DFT results

r²SCAN+rVV10 gives the polar Pca2₁ phase of ZrO₂ with 6.25 cat.% Y and 6.25 cat.% Ta (on a (001) polar-phase template at -2% epitaxial strain, in its own energetically favored orientation, one Zr₂₈Y₂Ta₂O₆₄ quasirandom configuration) an effective coordination number of Y of 6.8, a mean bond length of Y of 2.260 Å, an effective coordination number of Zr of 6.7, a mean bond length of Zr of 2.145 Å, an effective coordination number of Ta of 6.5 and a mean bond length of Ta of 2.044 Å. r²SCAN+rVV10 gives Y-doped m-HfO₂ (P21/c), 6.25 cat% Y, with 1.56% compensating O vacancies (on a (001) polar-phase template at +2% epitaxial strain, in its own energetically favored orientation, one Hf₃₀Y₂O₆₃ quasirandom configuration) an effective coordination number of Y of 6.3, a mean bond length of Y of 2.232 Å, an effective coordination number of Hf of 6.6, a mean bond length of Hf of 2.123 Å, an effective coordination number of O of 3.4 and a mean bond length of O of 2.129 Å. r²SCAN+rVV10 gives tetragonal (P42/nmc) Hf0.25Zr0.75O2 with Y on 12.5% of the cation sites and compensating vacancies on 3.12% of the O sites (stress-free, one quasi-random Zr21Hf7Y4O62 cell) (remark: the tetragonal cell is distorted, and is tetragonal only on average) an effective coordination number of Y of 7.8, a mean bond length of Y of 2.331 Å, an effective coordination number of Zr of 6.7, a mean bond length of Zr of 2.154 Å, an effective coordination number of Hf of 6.7 and a mean bond length of Hf of 2.135 Å. r²SCAN+rVV10 gives polar orthorhombic (Pca21) ZrO2 with Y on 18.8% of the cation sites and compensating vacancies on 4.69% of the O sites (stress-free, one quasi-random Zr26Y6O61 cell) (remark: the polar phase is strongly distorted; a more distorted form of the stress-free polar phase is lower) an effective coordination number of Y of 6.4, a mean bond length of Y of 2.277 Å, an effective coordination number of Zr of 6.5, a mean bond length of Zr of 2.143 Å, an effective coordination number of O of 3.4 and a mean bond length of O of 2.161 Å. r²SCAN+rVV10 gives antipolar orthorhombic (Pbca) Hf0.5Zr0.5O2 with Y on 6.25% of the cation sites and compensating vacancies on 1.56% of the O sites (clamped to the polar phase's (001) plane at +2% biaxial strain, in its own lowest orientation, one quasi-random Hf15Zr15Y2O63 cell) an effective coordination number of Y of 6.4, a mean bond length of Y of 2.271 Å, an effective coordination number of Hf of 6.8, a mean bond length of Hf of 2.146 Å, an effective coordination number of Zr of 6.7 and a mean bond length of Zr of 2.158 Å. r²SCAN+rVV10 gives t-Hf₀.₅Zr₀.₅O₂ (space group P42/nmc) co-doped with 6.25% Y and 3.12% Ce on cation sites plus 1.56% compensating V_O per O site (cell and ions relaxed to zero stress, single Zr₁₅Hf₁₄Y₂CeO₆₃ SQS cell) an effective coordination number of Y of 7.8, a mean bond length of Y of 2.316 Å, an effective coordination number of Hf of 6.4, a mean bond length of Hf of 2.129 Å, an effective coordination number of Zr of 6.9 and a mean bond length of Zr of 2.163 Å. r²SCAN+rVV10 gives (Y, Nb):ZrO₂, antipolar orthorhombic Pbca, Y/(all cations) = 3.12%, Nb/(all cations) = 3.12% (cell and ions relaxed to zero stress, single Zr₃₀YNbO₆₄ SQS cell) an effective coordination number of Y of 6.9, a mean bond length of Y of 2.266 Å, an effective coordination number of Zr of 6.8, a mean bond length of Zr of 2.149 Å, an effective coordination number of Nb of 6.6 and a mean bond length of Nb of 2.051 Å. r²SCAN+rVV10 gives FE o-phase HfO₂ (Pca2_1) containing clusters of adjacent substitutional Y atoms (12.5% of cations) and compensating O vacancies (3.12% of O sites) (Hf₂₈Y₄O₆₂ cell at its equilibrium lattice parameters) an effective coordination number of Y of 6.5, a mean bond length of Y of 2.262 Å, an effective coordination number of Hf of 6.6, a mean bond length of Hf of 2.128 Å, an effective coordination number of O of 3.4 and a mean bond length of O of 2.139 Å. r²SCAN+rVV10 predicts that tetragonal (P42/nmc) ZrO2 with Y on 3.12% of the cation sites and F on 1.56% of the anion sites (stress-free, one quasi-random Zr31YO63F cell) has an effective coordination number of Y of 7.5, a mean bond length of Y of 2.278 Å, an effective coordination number of Zr of 6.6, a mean bond length of Zr of 2.155 Å, an effective coordination number of O of 3.3 and a mean bond length of O of 2.157 Å. r²SCAN+rVV10 gives Y-substituted polar orthorhombic HfO₂ with Y on 6.25% of cation sites, having compensating vacancies on 1.56% and uncompensated vacancies on 1.56% of its O sites (cell and ions relaxed to zero stress, single Hf₃₀Y₂O₆₂ SQS cell) an effective coordination number of Y of 6.3, a mean bond length of Y of 2.251 Å, an effective coordination number of Hf of 6.6, a mean bond length of Hf of 2.128 Å, an effective coordination number of O of 3.4 and a mean bond length of O of 2.132 Å. r²SCAN+rVV10 gives antipolar orthorhombic (Pbca) HfO2 with Y on 18.8% of the cation sites and compensating vacancies on 4.69% of the O sites (stress-free, one quasi-random Hf26Y6O61 cell) (remark: a more distorted form of the stress-free antipolar phase is lower) an effective coordination number of Y of 6.6, a mean bond length of Y of 2.280 Å, an effective coordination number of Hf of 6.5, a mean bond length of Hf of 2.124 Å, an effective coordination number of O of 3.4 and a mean bond length of O of 2.143 Å. r²SCAN+rVV10 gives monoclinic (P21/c) ZrO2 with Y on 6.25% of the cation sites and compensating vacancies on 1.56% of the O sites (clamped to the polar phase's (001) plane at +1% biaxial strain, in its own lowest orientation, one quasi-random Zr30Y2O63 cell) an effective coordination number of Y of 6.8, a mean bond length of Y of 2.277 Å, an effective coordination number of Zr of 6.6, a mean bond length of Zr of 2.145 Å, an effective coordination number of O of 3.4 and a mean bond length of O of 2.151 Å.